Calculated properties

With r2SCAN, we obtain for O_i point defect near the interface of a-HfO2 on a-In2O3 (a-HfO2 side, 2.5 Å from interface 1, nearest neighbors 2 Hf and 1 O (q = +2), 3 Hf (q = -2)) (remark: one site in one model; shallow levels aren't counted; includes a wider rearrangement of the stack; the defect moves or rebonds away from this site; its depth differs with its charge) a stable charge state at the VBM of amorphous In2O3 of 2 e and an equilibrium charge state at E_F = E_C in a-In2O3 of -2 e.